{"formula": "BN", "sg": "P-6m2", "case": "sheet, 5 layers", "xc": "PW91", "hole effective mass (harmonic mean over directions) [mₑ]": 6.359}
{"formula": "BaSrZrTiO6", "sg": "Pmmm", "xc": "PBE+U", "hole effective mass (harmonic mean over directions) [mₑ]": 1.264}
{"formula": "ZrPtS2Se2", "sg": "Pm, No. 6", "xc": "r2SCAN+rVV10", "hole effective mass (harmonic mean over directions) [mₑ]": 0.726}
{"formula": "HfSSe", "sg": "P3m1, No. 156", "case": "freestanding sheet, 5 monolayers", "xc": "PBE", "hole effective mass (harmonic mean over directions) [mₑ]": 0.214}
{"formula": "Ga2AlPAs2", "sg": "P3m1, No. 156", "xc": "r2SCAN", "hole effective mass (harmonic mean over directions) [mₑ]": 0.188}
{"formula": "Tl2Ga2SeTe2S", "sg": "Pm, No. 6", "xc": "PBEsol", "remark": "doubtful: the gap is so narrow that the bands may be inverted", "hole effective mass (harmonic mean over directions) [mₑ]": 0.458}
{"formula": "Ba2GaVO6", "sg": "Fm-3m, No. 225", "xc": "PBEsol+U", "remark": "doubtful", "hole effective mass (harmonic mean over directions) [mₑ]": 1.276}
{"formula": "NaLiTaNbO6", "sg": "R3", "xc": "r2SCAN+rVV10", "remark": "doubtful", "hole effective mass (harmonic mean over directions) [mₑ]": 2.215}
{"formula": "Cd3ZnTeSe3", "sg": "Amm2, No. 38", "xc": "r2SCAN", "hole effective mass (harmonic mean over directions) [mₑ]": 0.239, "alloy formation enthalpy from the Amm2 parent compounds Cd3ZnTe4 and Cd3ZnSe4 [meV atom⁻¹]": -2.720}
{"formula": "Ag2TaNbO6", "sg": "R3", "xc": "PBEsol", "hole effective mass (harmonic mean over directions) [mₑ]": 1.759, "modulus of rigidity (Hill average) [GPa]": 40.57, "Hill Young's modulus EH [GPa]": 112.8, "elastic modulus C11 [GPa]": 239.6, "elastic modulus C12 [GPa]": 147.2, "elastic modulus C13 [GPa]": 133.3}
{"formula": "CdI2-type MgI2", "sg": "P-3m1", "case": "sheet, 2 layers", "xc": "LDA", "hole effective mass (harmonic mean over directions) [mₑ]": 1.190}
{"formula": "ScGa2Al3N6", "sg": "Cm, No. 8", "xc": "PBE", "hole effective mass (harmonic mean over directions) [mₑ]": 3.042}
{"formula": "CsK3F4", "sg": "Pm-3m", "xc": "r2SCAN", "remark": "doubtful", "hole effective mass (harmonic mean over directions) [mₑ]": 1.384}
{"formula": "Ba3CaTi4O12", "sg": "Im-3m, No. 229", "xc": "PBEsol+U", "remark": "doubtful", "hole effective mass (harmonic mean over directions) [mₑ]": 1.115}
{"formula": "Y2SiGeO7", "sg": "Cm, No. 8", "xc": "PBEsol", "hole effective mass (harmonic mean over directions) [mₑ]": 2.864, "alloy formation enthalpy from the C2/m parent compounds Y2Si2O7 and Y2Ge2O7 [meV atom⁻¹]": 5.475}
{"formula": "In3Se2S", "sg": "Cm, No. 8", "case": "freestanding sheet, 2 monolayers", "xc": "PBE+D3(BJ)", "remark": "doubtful", "hole effective mass (harmonic mean over directions) [mₑ]": 2.967}
{"formula": "beta-V2O5", "sg": "P21/m", "case": "sheet, 1 layer", "xc": "r2SCAN", "remark": "doubtful", "hole effective mass (harmonic mean over directions) [mₑ]": 4.241}
{"formula": "LuAlO3", "sg": "R32, No. 155", "xc": "PBEsol", "hole effective mass (harmonic mean over directions) [mₑ]": 1.625}
{"formula": "CdAlInO4", "sg": "Imma, No. 74", "xc": "LDA", "remark": "doubtful", "hole effective mass (harmonic mean over directions) [mₑ]": 1.376}
{"formula": "ScInO3", "sg": "R32, No. 155", "xc": "LDA", "hole effective mass (harmonic mean over directions) [mₑ]": 1.413}
{"formula": "CdCl2", "sg": "R-3m, No. 166", "case": "freestanding sheet, 1 layer thick", "xc": "r2SCAN", "hole effective mass (harmonic mean over directions) [mₑ]": 1.083}
{"formula": "Sc2Ge2S5", "sg": "P-3m1, No. 164", "xc": "rev-vdW-DF2", "hole effective mass (harmonic mean over directions) [mₑ]": 0.555}
{"formula": "Mo2S3Te", "sg": "Cm", "xc": "PBE+D3(BJ)", "hole effective mass (harmonic mean over directions) [mₑ]": 0.949}
{"formula": "BaSrZn2O2S2", "sg": "Amm2, No. 38", "xc": "r2SCAN+D3(BJ)", "hole effective mass (harmonic mean over directions) [mₑ]": 0.713, "modulus of rigidity (Hill average) [GPa]": 42.65, "Hill Young's modulus EH [GPa]": 107.1, "highest phonon frequency at q = 0 for the cell used in the calculation [1/cm]": 632.5, "alloy formation enthalpy from the Cmcm parent compounds SrZnOS and BaZnOS [meV atom⁻¹]": 5.967}